Simulation summary

Calculations on stannite-type Ag₂FeSnS₄ with DFT-r2SCAN yield a largest atomic moment of 3.27 μB, a magnetisation of 0.00 T and a lead of parallel spins over the best other order of -11 meV per magnetic atom.
With r2SCAN+U, we obtain for rhombohedral Ba2 Bi1 Fe1 O6 (R3̄m, no. 166) a largest atomic moment of 3.84 μB, a magnetisation of 0.00 T and a lead of parallel spins over the best other order of -78 meV per magnetic atom.